[ωB97X-D3(BJ)] reactant complex of the gas-phase ligand exchange Rh(acac)(cod) + AlH(CH3)2 → RhH(cod) + Al(acac)(CH3)2, singlet; acac: acetylacetonate, cod: 1,5-cyclooctadiene: Al–O distance (bond formed in the reaction) = 1.96 angstrom, MBO(Al–O) for the bond formed during the reaction = 0.41
[HSE06 + one-dimensional multiphonon theory] wurtzite ZnO (P63mc), Pt on Zn's site, net spin 1 μB at charge +1 and 0 μB at charge 0 (remark: the spin is unsure; from an extrapolated curve; such values missed their lab check badly, and real capture can be far faster): σ_p(T = 300 K) for direct multiphonon capture of a hole at a defect of charge 0 = 1.6e-18 cm², σ_p(T = 150 K) for direct multiphonon capture of a hole at a defect of charge 0 = 3.9e-19 cm², σ_p(T = 450 K) for direct multiphonon capture of a hole at a defect of charge 0 = 4.1e-18 cm², direct multiphonon rate coefficient for hole capture at room temperature into the defect with initial charge q = 0 = 1.4e-11 cm³/s, apparent activation energy E_σ for hole capture at charge 0, from the cross-section near 300 K = 0.06 eV
[rev-vdW-DF2//r2SCAN+rVV10] hydrogen-terminated Ge(001)-2×1 surface, reaction H* + H* → H2(g) (recombinative desorption) at neighbouring atoms of two dimers in one row (Ge-H and Sn-H), 2.56 nm² cell (remark: not checked against measurements): reaction energy to the separated products = 0.77 eV, reaction energy with products still adsorbed = 0.71 eV, product desorption energy = 0.06 eV
[DFT (r2SCAN)] anatase (titanium dioxide), nickel at an interstitial site, in the lowest form on its migration path (remark: a rival form or path lies close; the supercell may bias an open shell's anisotropy; not checked against measurements): lowest diagonal component of the elastic dipole tensor in its principal axes, for charge state +2 and a Fermi level at the valence band edge (positive if it swells the crystal) = 5.9 eV, second-largest principal value of the elastic dipole tensor P_ij at q = +2 with the Fermi level at the valence band edge (positive sign for expansion) = 11.2 eV, elastic dipole tensor, max. principal value (q = +2, E_F at VBM, > 0 for expansion) = 13.3 eV
[r2SCAN+rVV10] (001)-oriented tetragonal PbZr0.5Ti0.5O3 film (P4mm) sandwiched between shorted oxygen-terminated IrO2(101) electrodes, 11 cation planes thick, ending in (Zr,Ti)O2, ordered alloy, rutile IrO2 strained to fit the film, abrupt single-domain model, at the interface that the polarization points toward (remark: not checked against measurements; the electrode is strained by up to 5.9%; an electrode reconstructed; the film reconstructed here): O(film)–Ir(electrode) contacts per unit interface area = 6.3 per nm², min. contact length (film O to electrode Ir) = 2.09 angstrom, avg. contact length, film O to electrode Ir = 2.14 angstrom, Pb(film)–O(electrode) contacts per unit interface area = 1.0 per nm², min. contact length (film Pb to electrode O) = 2.37 angstrom, avg. contact length, film Pb to electrode O = 2.37 angstrom
[r2SCAN on HSE06 geometries] monoclinic HfO2 (P21/c), Sn on Hf's site next to Ta on Hf's site, charge 0, spin 1/2, about C1 symmetry, nucleus: Hf with 7 O at 2.05 to 2.24 Å, 3.96 Å from the atom with the most spin (remark: this charge is never the stable one): net spin within the atom's Voronoi cell = 0.006 electrons
[ωB97M-V//r2SCAN+rVV10] HfF4(100) with one added HfF4 unit, reaction Hf(OCH3)* + F* + Si(CH3)3(OCH3)(g) → Hf(OCH3)2* + SiF(CH3)3(g) at the added Hf atom (originally bonded to 6 F), 1.52 nm² cell (remark: not checked against measurements): reaction energy for uptake of the ligand = -0.49 eV
[DFT (r2SCAN)] zinc-blende ZnSe, complex of a vacant selenium site and hydrogen at an interstitial site, charge +1, atom: Zn with 3 Se at 2.37 Å, 3.0 Å from the defect: Zn Bader charge q (ground state) = 0.77 e, defect-induced change in the Bader charge on zinc = -0.03 e
[PBEsol ΔSCF on r2SCAN geometries] β-silicon nitride, complex of a hafnium dopant on a silicon site and an oxygen dopant on a nitrogen site, charge -3, on the N site with 3 Si at 1.73 to 1.74 Å, atom: Hf with 1 O at 1.99 Å and 3 N at 2.08 to 2.22 Å, part of the defect (remark: such values missed their lab check, which had only other elements; the frozen core may make Hf's shifts 10 to 20% too large): ΔE_B(Hf 4f) relative to Hf_Si (q = 0) = -2.04 eV
[r2SCAN+rVV10] wurtzite AlN with Ca on 6.25% of the cation sites and compensating vacancies on 2.08% of the N sites, stress-free, one quasi-random Al45Ca3N47 cell, uniform polarization reversal through the layered hexagonal structure: volume per cation at the transition state = 20.33 Å3, axial ratio c/a of the saddle-point configuration = 1.297, theoretical energy band gap (at the transition state) = 1.52 eV
[PBEsol on HSE06 geometries] zinc-blende gallium arsenide (F-43m), complex of a gallium antisite on the arsenic site and a gallium antisite on the arsenic site, charge +1, spin 1/2, about Cs symmetry, nucleus: Ga with 3 As at 2.44 to 2.46 Å and 1 Ga at 2.56 Å, 2.56 Å from the atom with the most spin, mean of 2 alike (remark: the ground state is unsure; the isotropic part lacks core polarization): ⁶⁹Ga isotropic hyperfine coupling = 149 MHz, ⁶⁹Ga anisotropic hyperfine parameter b (A∥ = a + 2b) = 30.5 MHz
[DD-PBE0 on HSE06 geometries] sapphire (alumina), iridium dopant on an aluminum site, charge +3, spin 3/2, about C3 symmetry, nucleus: Al with 6 O at 1.78 to 2.12 Å, 2.92 Å from the atom with the most spin, mean of 3 alike (remark: the isotropic part lacks core polarization): isotropic component of the aluminum-27 hyperfine interaction = 1.97 MHz, axial part b of the aluminum-27 hyperfine interaction (A∥ = A_iso + 2b) = 0.94 MHz
[ωB97X-D3(BJ)] the gas-phase ligand exchange SiBr2(CH3)2 + Al(CH3)3 → SiBr(CH3)3 + Al(CH3)2Br: distance between the newly bonded Si and C atoms in the first product = 1.86 angstrom, Mayer bond order of the new Si-C bond in the first product = 1.16, charge on Si in the first product from Hirshfeld population analysis = 0.37 e, Al-Br distance (new bond, second product) = 2.27 angstrom, MBO of the newly formed Al–Br bond in product 2 = 1.12, Al Hirshfeld charge (product 2) = 0.55 e
[optB86b-vdW] a bilayer of WSiGeN4 (N-Si-N-W-N-Ge-N from the bottom) on MoSi2N4 in AbBcBbA BcCaCcB stacking, sites lettered from the bottom, anions in capitals, strained to a common lattice (remark: not checked against measurements): valence band edge E_v relative to the vacuum above the top surface = -5.779 eV, CBM vs. vacuum (top surface) = -4.295 eV
[hybrid DFT (HSE06)] gallium dangling bond back-bonded to three nitrogen atoms near the interface of Si3N4 with the (1-100) surface of GaN, 0.6 Å into the GaN from interface 1 (remark: one site in one model; this method failed its lab check on Si and SiC): effective correlation energy U_eff at charge state 0 = 0.53 eV
[ωB97X-D3(BJ)] encounter complex in the gas-phase silyl-transfer reaction between InF3 and SiH2Cl2 yielding In(SiHCl2)F2 and HF, singlet: indium–fluorine distance for the bond that the reaction cleaves = 1.98 angstrom, Mayer bond order of the reaction's scissile In–F bond = 0.66, hydrogen–silicon distance for the bond that the reaction cleaves = 1.46 angstrom, Mayer bond order of the reaction's scissile H–Si bond = 0.96, In–Si distance (bond formed in the reaction) = 3.49 angstrom, MBO(In–Si) for the bond formed during the reaction = 0.00
[rev-vdW-DF2] reaction Ir(CH2CHCHCH2)(Cp)* → Ir(Cp)* + CH2CHCHCH2* on Ir(111) precovered with 7.4 O per nm², 1.61 nm² cell (remark: this method missed its lab check on clean surfaces' barriers; DFT didn't follow the whole path): forward barrier E_a,fwd, referenced to the adsorbed reactant = 0.91 eV, TS energy vs. gas-phase reactant = -0.23 eV
[r2SCAN with half a core hole] amorphous In-Zn-O with In:Zn = 1:2, O atom (of a hydroxyl; neighbours Zn at 2.02 Å (which has 4 O), In at 2.16 Å (5 O), In at 2.34 Å (6 O); H at 1.010 Å; 1.01 Å from the defect) at interstitial H (charge +1; as a hydroxyl; nearest metals Zn at 2.4 Å, Zn at 2.6 Å, Zn at 2.6 Å, In at 2.7 Å and In at 2.8 Å) (remark: such values missed their lab check; a learned potential made the glass): O K-edge NEXAFS onset shift referenced to the same atom without the defect = 1.57 eV, O K-edge NEXAFS centroid shift referenced to the same atom without the defect = 1.47 eV
[PBEsol on rescaled r2SCAN geometries] Al3Zr (zirconium trialuminide) (I4/mmm), suspended 0.56 nm diameter [110]-oriented nanowire, D023 structure, 8 atoms per repeat, as Al6Zr2 (remark: partly reconstructed from the ideal cut): highest atom-resolved magnetic moment = 0.21 μB, lowest signed atom-resolved magnetic moment (positive along the largest moment) = 0.00 μB, signed sum of atomic magnetic moments in the 8-atom cell = 0.46 μB
[ωB97M-V without VV10//ωB97X-D3(BJ)] gaseous NiMe2(cod), name: (1,5-cyclooctadiene)dimethylnickel (remark: not checked against measurements): orientationally averaged static electronic polarizability = 22.0 Å3
[DFT (r2SCAN)] wurtzite aluminum nitride, iridium dopant on an aluminum site, net spin 0 μB at charge +2 and 1 μB at charge +1: mass-weighted structural difference ΔQ = (Σ m_i ΔR_i²)^½ between charge states +2 and +1 = 1.38 amu^½ Å, maximum atomic displacement between charge states +2 and +1 = 0.13 angstrom
[binary-encounter-Bethe (BEB) theory on G0W0 levels//ωB97X-D3(BJ)] gaseous CF2I2, name: difluorodiiodomethane (remark: this method missed its lab check): peak electron-impact total ionization cross section (TICS) = 13.8 Å²
[r2SCAN+rVV10] freestanding (-111)-oriented monoclinic Hf0.5Zr0.5O2 (P21/c) thin film with a thickness of 6 cation layers, Hf and Zr in alternate planes, bare, doped with 1 La for Hf and 1 F for O per 44 Å² cell, dopants in the second cation layer (remark: this method missed its lab check): energy change on moving La from the middle of the film to the given site (negative if favorable) = -0.044 eV per La
[PBEsol on rescaled r2SCAN geometries] Mo3Al (Pm-3n), suspended 0.97 nm diameter [100]-oriented nanowire, 24 atoms per repeat, as Al6Mo18 (remark: functionals differ widely on its moments): electronic density of states at the Fermi energy, N(E_F) = 0.912 states/(eV atom)
[ωB97M-V/C-PCM//B3LYP-D4] the aqueous cleavage of the Si-O bond of Si(CF3)(OH)2-OSiH3 (a cluster model of a low-k film or a silane's monolayer) by F⁻, 3 further explicit waters, etchant at 1 mol/L, associative path (remark: this method missed its lab check; the change with temperature is unreliable): log10 of the Eyring rate constant per bond (s⁻¹) at 80 °C and 1 M etchant = 2.0
[r2SCAN+rVV10] hydroxylated monoclinic ZrO2(-111), with 4.5 bridging OH per nm², surface O atom (bonded to 3 Zr, and to Si of the adsorbate; 0.9 Å below the adsorbate-free surface's top heavy atom) beside intact adsorbed Si2H6, coverage 0.75 per nm² (remark: a bond of the surface opens): shortest O–Zr bond length = 2.23 angstrom, longest O–Zr bond length = 2.33 angstrom, O–Si(ads) bond length = 1.88 angstrom
[PBE0-D3(BJ) on r2SCAN+rVV10 geometries] amorphous Y2Si2O7 network, one Kr atom (remark: not checked against measurements; a learned potential made the glass): solution energy at the most stable site (relative to the free gas, negative if bound, median of 5 cells) = 0.85 eV
[DFT (r2SCAN)] amorphous indium gallium zinc oxide with an atomic ratio of In:Ga:Zn = 3:1:1, In atom (bonded to 5 O; 3.75 Å from the defect) at interstitial H (charge +1; as a hydroxyl; nearest metals Ga at 2.4 Å, Zn at 2.4 Å, Zn at 2.7 Å, In at 3.0 Å and In at 3.2 Å) (remark: such values missed their lab check, which had only other elements; a learned potential made the glass): nuclear quadrupole interaction constant C_Q(¹¹⁵In) = -137 MHz, η (EFG) = 0.66
[DD-r2SCAN] quartz (silica) (P3221), complex of a fluorine dopant on an oxygen site and a hafnium dopant on a silicon site, net spin 0 μB at charge +1 and 1 μB at charge 0, in a metastable form at charge +1 (remark: it has rearranged away from the named sites; one charge is never the lowest (negative U); the carrier changes its orbital on the way; one vibration describes it poorly; such barriers missed their lab check, and real ones can be far lower): height of the crossing point above the initial-state minimum in the configuration coordinate diagram, hole capture at q = 0 = 1.78 eV, Marcus activation energy for hole capture by the defect in charge state 0 = 1.27 eV
[binary-encounter-Bethe (BEB) theory on G0W0 levels//ωB97X-D3(BJ)] gaseous GeMeEt, name: ethyl(methyl)germanium (remark: not checked against measurements): electron-impact ionization rate constant (Maxwellian EEDF, T_e = 2 eV) = 6.9e-16 m³/s, electron-impact ionization rate constant (Maxwellian EEDF, T_e = 3 eV) = 4.4e-15 m³/s, electron-impact ionization rate constant (Maxwellian EEDF, T_e = 5 eV) = 2.4e-14 m³/s, electron-impact ionization rate constant (Maxwellian EEDF, T_e = 10 eV) = 1.1e-13 m³/s
[r2SCAN+rVV10] isolated Sr atom on free-standing monolayer 1H-MoS2 with one ring bounded by three vacant S columns (remark: this method missed its lab check): saddle-point energy for permeation relative to the free atom = -0.31 eV, E_f of the penetration transition state (μ_Sr = bulk Sr) = 1.67 eV, relative energy of the pass-through transition state (zero: adatom on pristine sheet) = 1.45 eV
[ωB97M-V//ωB97X-D3(BJ)] gas-phase formation of MoO(NH2)2Cl2 and HCl from MoO(NH2)Cl3 and NH3 by protonolysis (remark: this method missed its lab check on transition metals' reaction enthalpies): Δ_rH(298 K) = 11.9 kJ mol⁻¹, reaction Gibbs energy Δ_rG at 100 °C and 1 bar = 19.9 kJ mol⁻¹, reaction Gibbs energy Δ_rG at 200 °C and 1 bar = 21.3 kJ mol⁻¹, reaction Gibbs energy Δ_rG at 300 °C and 1 bar = 22.5 kJ mol⁻¹, reaction Gibbs energy Δ_rG at 400 °C and 1 bar = 23.5 kJ mol⁻¹